First-principles data

r2SCAN molecular dynamics run on HCl-modified H-Si(110) (originally one H on each top Si, 4.8 HCl/nm² added), recoil ejection of SiHCl2 from the surface, single trajectory, recoil energy 4.862 eV, whole SiHCl2 group kicked along the outward surface normal, 1 Si–Si bond to the surface, group's Si atom 1.91 Å below the topmost atom, 1.25 nm² cell, 0 K (remark: may be off, as the trajectory didn't conserve energy well) finished: largest displacement in the slab (as the SiHCl2 comes clear) = 2.19 Å